Simulation summary

Compound  Symmetry  Case  Method  Remark  ²⁷Al isotropic hyperfine coupling constant [MHz]  ²⁷Al anisotropic hyperfine constant b (A∥ = a + 2b) [MHz]
θ-alumina  #12  vacancy-Hf pair (V_Al–Hf_Al), charge 0, spin 1, on the Al site with 4 O at a mean 1.77 Å and the Al site with 4 O at a mean 1.77 Å, about Cs symmetry, nucleus: Al with 4 O at 1.75 to 1.79 Å, 3.17 Å from the atom with the most spin, mean of 2 alike  HSE06  the ground state is unsure; the isotropic part lacks core polarization  -1.76  0.25
wurtzite aluminum nitride  -  Zr-Ga pair (Zr_Al–Ga_Al), charge 0, spin 1/2, about Cs symmetry, nucleus: Al with 4 N at 1.87 to 1.93 Å, 2.93 Å from the atom with the most spin, mean of 2 alike  PBEsol on HSE06 geometries  the isotropic part lacks core polarization  7.38  -0.75